Simulation summary

## OH-terminated amorphous Ta$_{2}$O$_{5}$ (4.7 OH nm⁻²), Cl atom (in AlCl2; bonded to Al; accepting an H bond from O) of the adsorbed product of the step O-H* + AlCl3 → O-AlCl2* + HCl, areal coverage of 0.79 per square nanometer
r2SCAN on r2SCAN+rVV10 geometries results
remark: one small patch, and a learned potential made the glass; the surface is metastable, as it has a lower form; the product may have lower forms
Bader charge of Cl (ground state): -0.81 e
Bader charge of Cl (with the core hole, counting its charge): 0.01 e
adsorbate's gain of Bader electrons with the core hole (which overstates the charge transfer): 0.13

## cubic InAs [#216], under (001)[110] shear, all other stress components relaxed
r2SCAN meta-GGA results
remark: this method missed its lab check
ideal shear strength (first peak of the true stress): 7.97 GPa
ratio of the ideal strength to the shear modulus: 0.207

## CH$_{3}$I(ads) on the mixed Mo–Si termination of tetragonal MoSi$_{2}$(110)
detailed balance with unit sticking on rev-vdW-DF2 results
remark: this method missed its lab check on binding energies
log10 of the desorption rate constant in s⁻¹ (200 °C): 4.8
log10 of the desorption rate constant in s⁻¹ (300 °C): 6.6
log10 of the desorption rate constant in s⁻¹ (400 °C): 7.8

## the transition state of the gas-phase ligand exchange SiH3N(CH3)2 + SiCl(CH3)3 → SiH2ClN(CH3)2 + SiH(CH3)3, singlet path
ωB97X-D3(BJ) results
magnitude of the imaginary frequency: 148 cm-1
Si-Si distance (additional bond between the two reactants): 2.96 Å
Si-Si Mayer bond order (additional bond between the two reactants): 0.17
total Hirshfeld charge on the first reactant's atoms: 0.10 e

## Ru(10$\bar{1}$0) with 1.1 Cl/nm² on the terrace, etch step *RuO3 + *Cl → RuO3Cl(g) (the Ru is an adatom, and takes Cl from the terrace), lateral cell area of 0.92 nm²
RPBE//r2SCAN+rVV10 results
remark: not checked against measurements; its electronic state is in doubt; r2SCAN+rVV10's magnetism here may be an artefact; the open-shell product is less sure
reaction energy (to the separated products): 5.87 eV
desorption energy of the gaseous product: 5.61 eV

## Ga-Zn-O in the amorphous phase (Ga:Zn at. ratio 2:1), O atom (bonded to 3 Ga; 2.98 Å from the defect) at interstitial H (charge -1; as H on metal; nearest metals Ga at 1.6 Å, Ga at 3.3 Å, Ga at 3.4 Å, Ga at 3.5 Å and Ga at 3.5 Å)
HSE06 on r2SCAN geometries results
remark: such values missed their lab check; a learned potential made the glass; usually not the lowest form at this charge
quadrupole coupling C_Q of ¹⁷O: 5.19 MHz

## hydroxylated α-cristobalite SiO$_{2}$(101) (single silanols, 4.9 OH/nm²), band of the symmetric N-C stretch of CH3 bonded to N (mixed with the torsion of OH bonded to Si; the lower in wavenumber of 2 such; one mode per cell) at the reacting site after the step O-SiMe3* + SiH(NMe2)3 → O-SiH(NMe2)2* + SiMe3(NMe2) (earlier: SiMe3(NMe2) binds at O-H and loses NMe2 as HNMe2), lateral cell size 1.6 nm²
DFT (PBEsol) results
remark: such values missed their lab check in r2SCAN+rVV10; the product may have lower forms
harmonic wavenumber: 940 cm-1

## Mo(110), with half a layer of O in threefold hollows (2×1), surface Mo atom (bonded to O and 10 Mo, and to C of the adsorbate; 1.1 Å below the adsorbate-free surface's top heavy atom) beside intact adsorbed tricarbonyl(1,3-cyclohexadiene)ruthenium, coverage 0.89 per nm²
RPBE ΔSCF on r2SCAN+rVV10 geometries results
remark: its lab check passed, but had no case like this; a bond of the surface opens
core-level Mo 3d5/2 binding energy (from the Fermi level, calibrated to one measured line): 227.89 eV
core-level Mo 3d5/2 binding-energy shift (relative to the substrate's own line): -0.01 eV

## non-crystalline In–Ga–Zn oxide with [In]:[Ga]:[Zn] = 1:3:6, O atom (bonded to 1 Ga and 3 Zn; 3.25 Å from the defect) at an O vacancy holding one H (charge +1; as H on metal; the missing O was bonded to 4 Zn; nearest metals Zn at 1.8 Å, Zn at 2.1 Å, Zn at 2.7 Å, Zn at 2.8 Å and Ga at 3.5 Å)
HSE06 on r2SCAN geometries results
remark: such values missed their lab check; a learned potential made the glass
quadrupole coupling C_Q of ¹⁷O: 1.64 MHz

## wz-ZnS with a cation-site Ca concentration of 4.17%, stress-free, single Zn$_{46}$Ca$_{2}$S$_{48}$ special quasirandom structure, collective polarization reversal through the hexagonal-BN-like intermediate
DFT (PBEsol) results
remark: not checked against measurements
switching barrier: 310.0 meV per formula unit
energy of the reversed state relative to the start, with the dopants left in place: 0.0 meV per formula unit
spontaneous polarization (half the charge switched along c): 63.2 μC/cm²

## wurtzite GaN [#186], substitutional Fe on the Ga site neighboring substitutional Mg on the Ga site ($\mathrm{Fe_{Ga}}$–$\mathrm{Mg_{Ga}}$), charge -1, spin 5/2, about Cs symmetry, nucleus: Ga with 4 N at 1.94 to 1.95 Å, 3.19 Å from the atom with the most spin, mean of 2 alike
HSE06 hybrid DFT results
quadrupole coupling eQVzz/h of ⁶⁹Ga: 1.42 MHz
field-gradient asymmetry η: 0.25
net spin on the atom (in its Voronoi cell): 0.008 electrons
net s spin on the atom (in its PAW sphere): 0.002 electrons
net p spin on the atom (in its PAW sphere): 0.004 electrons
net d spin on the atom (in its PAW sphere): 0.003 electrons

## wurtzite CdS, substitutional vanadium on the Cd site
r2SCAN+rVV10 with HSE06 band edges results
remark: a charge may not be stable; this method missed its lab check
highest stable charge: 2 e